According to vdW-DF, Sb3Se4 (R-3m) (-1.2% uniaxial strain along [11-20]) has a volume of 30.5 Å³/atom.

According to r2SCAN, rhombohedral Ga₅In₂P₇ (R3m) (uniaxial strain ε = +1.5% along [0001]) has a volume of 22.0 Å³/atom.

At the mTASK level, monoclinic Al₂Se₃S₂ (Cm) (at the lattice parameters of Ga₂Se₃S₂) shows a mean electron mass of 0.82 m_e.

At the PBEsol level, trigonal ordered LaCoZn₀.₅Cd₀.₅ (P3̄m1) shows a theoretical band gap of 0.00 eV.

According to TASK, orthorhombic SnCu₂S₃ (Immm) has a theoretical band gap of 0.00 eV.

According to mBEEF, Ta6MoW4Ir (Imm2) (remark: doubtful: it includes the strain energy of another functional's geometry) has an energy of formation of -0.23 eV/atom.

According to PBEsol, NaCl-type BiLu (uniaxial strain ε = -1% along [001]) has a volume of 28.6 Å³/atom.

At the SevenNet-l3i5 (machine-learned potential) level, rhombohedral In₂YRbCl₆ (R3) shows an elastic constant C11 of 9.97 GPa, an elastic constant C12 of 9.84 GPa, an elastic constant C13 of 1.51 GPa, an elastic constant C33 of 3.14 GPa and an elastic constant C44 of 3.39 GPa.

At the r2SCAN level, Mg3In2O6 (R3m) (remark: doubtful) shows a hole mass (harmonic mean over directions) of 2.525 m_e.

According to r2SCAN, monoclinic Co₂Nb (C2/m) (remark: doubtful: it relaxed to a cell whose proportions differ from the given one's by over 8%) has a net moment of 0.58 μB/atom.

According to DD-RSH-CAM, cubic CdSe (F4̄3m) (uniaxial strain ∥ [111]: +2.25%, transverse dimensions constant) has a theoretical smallest direct gap of 1.440 eV. Experimentally, unstrained CdSe (zincblende, F-43m) has a band gap of 1.7 eV (300 K).

According to MACE-MPA-0 (machine-learned potential), trigonal ordered Hg₀.₃₇₅Zn₀.₆₂₅S₀.₇₅Se₀.₂₅ (P3m1) has a bulk modulus of 54 GPa.

At the PET-MAD-S 1.6 (machine-learned potential) level, Ir7Hg (Fm-3m) (-1% biaxial strain in the (111) plane) shows a volume of 14.6 Å³/atom.

According to SevenNet-0 (machine-learned potential), AgAuSn (F-43m) has an energy of formation of -0.11 eV/atom.

According to PBEsol+DMFT, tetragonal V₃Se (I4̄2m) (uniaxial strain ε = +1.5% along [001]) has a largest lasting moment of a d shell in the paramagnet of 0.330 μB, a largest instantaneous moment of a d shell of 1.940 μB and a mass enhancement of the quasiparticles of 1.349.

According to MACE-MPA-0 (machine-learned potential), monoclinic CdLi₂GeSe₃Te (Cm) has a bulk modulus of 27 GPa.

At the r2SCAN level, FePt3Pd12 (P4/mmm) shows a net moment of 0.49 μB/atom.

According to LDA+SOC, hexagonal TiTe₂ (P6₃mc) has a density of states within about 0.2 eV of the Fermi level of 0.553 states/eV per atom.

At the r2SCAN level, tetragonal Al₂ZnW (I4/mmm) shows a lattice constant a of 3.765 Å, a lattice constant c of 8.233 Å, a density of 8.629 g/cm³, a mean distance to the nearest neighbour of 2.662 Å and a shortest distance from W to another atom of 2.662 Å.

At the PBEsol level, rhombohedral ordered Cd₀.₇₅Hg₀.₂₅S₀.₅Se₀.₅ (R3m) shows a lowest optical phonon at the zone centre (negative if imaginary) of 24.19 cm⁻¹.

At the PBEsol level, Cd3HgSe2Te2 (Amm2) shows a reflectance at 589 nm of 31.68 %, a refractive index at 589 nm of 3.284, an extinction coefficient at 589 nm of 0.936, a refractive index at 193 nm of 1.627, an extinction coefficient at 193 nm of 2.221 and an onset of strong absorption (10 per μm) of 1.764 eV.

According to AK13, Bi2WO6 (C2/m) (-4.5% uniaxial strain along [010], other dimensions held) (remark: doubtful) has a hole mass (harmonic mean over directions) of 2.828 m_e.

At the r²SCAN+rVV10 level, Zn6SSeTe4 (Cm) shows a theoretical smallest direct gap of 1.623 eV.

According to PET-MAD-S 1.6+D3(BJ) (machine-learned potential), orthorhombic C₄H₁₀N₂O₄ (P2₁2₁2₁) (remark: without LO-TO splitting) has a top optical phonon of 3580 cm-1.